First-principles data

- Ag2CdSnSe2S2 (space group Fmm2): r2SCAN+rVV10 elastic constant (C11) 77.4 GPa, elastic constant (C12) 37.9 GPa, elastic constant (C13) 48.6 GPa, elastic constant (C22) 84.1 GPa, elastic constant (C23) 53.4 GPa, elastic constant (C33) 68.9 GPa
- BaO₈Si₃Zn (space group P1̄): DFT (r2SCAN) elastic constant (C44) 39.7 GPa, elastic constant (C55) 21.8 GPa, elastic constant (C66) 25.9 GPa, elastic constant (C14) 0.4 GPa, elastic constant (C15) 11.5 GPa, elastic constant (C16) -14.3 GPa